Simulation summary

When ordered Rb2Zn0.5Cd0.5Ge0.5Sn0.5 (space group Cm) (Cm atomic arrangement with 67% mixed pairs) is calculated with hybrid DFT (HSE06) (remark: doubtful: it includes the strain energy of another functional's geometry), the energy relative to the Cm order with 100% unlike pairs is 0.814 meV/atom.
When Ag2S3SnTeZn (space group Cm) (Cm atomic arrangement with 67% mixed pairs) is calculated with PET-OMat-S (machine-learned potential), the energy relative to the Cm order with 100% unlike pairs is 19.93 meV/atom.
We ran HISS on Si4CSn2Ge (space group P1) (remark: doubtful: it includes the strain energy of another functional's geometry) and found that its energy relative to the Cm order with 100% unlike pairs is -48.00 meV/atom.